formula & case & functional & remark & result \\
\hline
gas-phase reaction TaF4(NHtBu) → TaF4(NH2) + Me2C=CH2 & - & ωB97M(2)//PBE0-D3(BJ) & not checked against measurements & enthalpy change of the reaction at 298 K 71.4 kJ mol⁻¹ \\
the gas-phase reaction Hf(CH3O)(MeCp)2(CH3) + Si(NH2)4 → Hf(NHSi(NH2)3)(CH3O)(MeCp)2 + CH4 & second reactant: a molecular model of an amino group; surface modeled: silicon nitride & PBE0-D3(BJ)//ωB97X-D3(BJ) & not checked against measurements & ΔH of reaction at 298 K -99.8 kJ mol⁻¹ \\
addition channel of the gas-phase MoO$_2$I$_2$ + SiH$_4$ reaction leading to MoH(O)(SiH$_3$O)I$_2$ & - & PW6B95-D3(BJ)//ωB97X-D3(BJ) & not checked against measurements & ΔH of reaction at 298 K -61.4 kJ mol⁻¹ \\
PtCl2(CO)2 + AlI3 → PtClI(CO)2 + AlClI2 (gas-phase ligand exchange) & - & PBE0-D3(BJ)//ωB97X-D3(BJ) & not checked against measurements & ΔH of reaction at 298 K -45.2 kJ mol⁻¹ \\
gas-phase reaction Al(CH3CH(CH2)CH3)I2 → Al(CH3CH(CH2)CH3)I + I & - & rev-vdW-DF2//PBE0-D3(BJ) & not checked against measurements & molar reaction enthalpy at 298 K 321.0 kJ mol⁻¹ \\
gas-phase reaction MoCp2Cl2 → MoCpCl2 + Cp & - & ωB97M-V//PBE0-D3(BJ) & not checked against measurements; unsure, as CCSD(T) disagrees & molar reaction enthalpy at 298 K 253.6 kJ mol⁻¹ \\
gas-phase reaction AlH(CH3)2 → Al(CH3) + CH4 & - & r2SCAN-D4//PBE0-D3(BJ) & not checked against measurements & molar reaction enthalpy at 298 K 119.4 kJ mol⁻¹ \\
gas-phase insertion NbH3Cp2 + SiH2 → NbH2(SiH3)Cp2 & - & PW6B95-D3(BJ)//ωB97X-D3(BJ) & the same calculation in ωB97M-V missed its lab check on transition metals' reaction enthalpies & ΔH of reaction at 298 K -284.9 kJ mol⁻¹ \\
homogeneous gas reaction in which CrO$_2$Cl$_2$ and BH$_3$ swap ligands to yield CrH(O)$_2$Cl and BH$_2$Cl & - & PBE0-D3(BJ)//ωB97X-D3(BJ) & not checked against measurements; a species has a lower, rearranged form & ΔH of reaction at 298 K -11.5 kJ mol⁻¹ \\
gas-phase reaction cyclo[C(CH2CH3)CH2CH2CHCHCH] → cyclo[C(CH2CH3)CH2CHCHCHCH] + H & - & CCSD(T)//PBE0-D3(BJ) & not checked against measurements & molar reaction enthalpy at 298 K 318.0 kJ mol⁻¹ \\
gas-phase reaction RuCpEt(CO)2 + SiH4 → RuCpH(CO)2 + SiH3Et & - & CCSD(T)//PBE0-D3(BJ) & not checked against measurements & enthalpy change of the reaction at 298 K -55.7 kJ mol⁻¹ \\
the gas-phase reaction Co(acac)2 + H2 → CoH(acac) + Hacac & acac: acetylacetonato & ωB97M(2)//PBE0-D3(BJ) & not checked against measurements & enthalpy change of the reaction at 298 K 185.5 kJ mol⁻¹ \\